[r2SCAN ΔSCF on r2SCAN+rVV10 geometries] bare Cu(111), surface Cu atom (bonded to 9 Cu, and to Br and Zr of the adsorbate; 0.1 Å above the adsorbate-free surface's top heavy atom; one of 2 alike) beside intact adsorbed ZrBr4, coverage 1.14 per nm² (remark: its lab check passed, but had no case like this): Fermi-referenced Cu 2p3/2 XPS binding energy calibrated to a single measured peak = 932.64 eV, EB(Cu 2p3/2) − EB(substrate Cu 2p3/2) = -0.16 eV, initial-state component of the Cu 2p3/2 binding energy shift with respect to the substrate line = -0.21 eV, relaxation contribution to the Cu 2p3/2 chemical shift with respect to the substrate peak = 0.05 eV